Simulation summary

Calculations on CuNaGe in I4/mmm, tetragonal with r²SCAN yield a phonon-limited resistivity at 300 K along the best direction in r2SCAN, with any correction for spin-orbit coupling of 8.94 μΩ cm. Calculations on the BiTlP2Se6(110) surface in P2_1/c, monoclinic with r²SCAN+rVV10 yield a surface energy of 0.3 J/m². Calculations on In2CuAgTe2Se2 in C2, monoclinic with Boltzmann equation in r²SCAN+rVV10 yield a share of the lattice thermal conductivity that is tunnelling between modes at 300 K by the Boltzmann equation in r2SCAN of 5.00 %, a ratio of the best direction's lattice thermal conductivity to the worst's at 300 K by the Boltzmann equation in r2SCAN of 1.28, a lattice thermal conductivity in its worst direction at 300 K by the Boltzmann equation in r2SCAN of 1.82 W/(m K), a mean width of the phonons, as a share of their frequency, at 300 K by the Boltzmann equation in r2SCAN of 3.50 % and a mean lattice thermal conductivity in r2SCAN with dispersion forces at 300 K of 2.08 W/(m K). With HSE, we obtain for CdHg4Se5 in I-4m2, tetragonal a volume of 29 Å³ per atom. With r²SCAN, we obtain for ScPdGa in Pnma a resistivity at 300 K of a square wire 8 nm wide in r2SCAN, with any correction for spin-orbit coupling of 42.6 μΩ cm, a Drude lifetime of the electrons at 300 K in r2SCAN, with any correction for spin-orbit coupling of 5.8 fs, a phonon-limited resistivity at 77 K by Ziman's formula in r2SCAN, with any correction for spin-orbit coupling of 8.18 μΩ cm, a plasma energy in r2SCAN, with any correction for spin-orbit coupling of 4.65 eV, a rise of the phonon-limited resistivity with temperature at 300 K of 0.346 % per K and a ratio of the highest to the lowest resistivity by direction in r2SCAN, with any correction for spin-orbit coupling of 1.39. With r²SCAN, we obtain for Ga2CS in I-42d, tetragonal a density of 4.83 g/cm³, an energy above competing phases of 117 meV/atom and a cohesive energy of 4.33 eV/atom. With r²SCAN, we obtain for the γ-Si3N4(210) surface (remark: may be polar) a surface energy of 3.3 J/m². In experiments on Si3N4 (phase not stated), the mean surface energy is 1.8 J/m² (clean powder). Calculations on GaZnAgS3 in Cm, monoclinic with r²SCAN yield an electronic permittivity by r2SCAN of 6.04. With r²SCAN, of the electrons alone, at long wavelengths, we obtain for NbGa11La6O28 in C2, monoclinic a refractive index of 1.980 and a birefringence of 0.026. With r²SCAN, intrinsic part, bands filled at 300 K, we obtain for OsRa3O7 in P4/mbm, tetragonal a spin Hall conductivity in r2SCAN with the spin along its own flow of 2 ħ/e S/cm and a spin Hall conductivity in r2SCAN of 1 ħ/e S/cm. With r²SCAN, we obtain for In3CdCa4 in I4/mmm, tetragonal a magnetic moment of 0.0 μB per atom. With r²SCAN+rVV10, we obtain for Zn2MgS3 in Imm2, orthorhombic a volume of 20 Å³ per atom. With optB86b-vdW, we obtain for LaTeCl in Pnma, orthorhombic a volume of 28 Å³ per atom. Calculations on SnMg in P4/mmm, tetragonal with Eliashberg theory (on r²SCAN's linear response, with PBEsol's spin-orbit correction) yield a Sommerfeld coefficient γ in r2SCAN, with any correction for spin-orbit coupling of 3.39 mJ/(mol K²), a superconducting temperature by anisotropic Eliashberg theory in r2SCAN, with any correction for spin-orbit coupling of 4.4 K, an electron-phonon coupling λ in r2SCAN, with any correction for spin-orbit coupling of 0.90, a superconducting temperature by isotropic Eliashberg theory in r2SCAN, with any correction for spin-orbit coupling of 4.2 K, a spread of the superconducting gap over the Fermi surface in r2SCAN, with any correction for spin-orbit coupling of 41 % and a London penetration depth without defects in r2SCAN, with any correction for spin-orbit coupling of 28 nm. Calculations on Mo2Se3S in P3m1, trigonal with r²SCAN+rVV10 yield a formation energy of -0.8 eV per atom. Calculations on SmAgO2 in R-3m with HSEsol yield a density of 6.97 g/cm³ and an energy above competing phases of 12 meV/atom.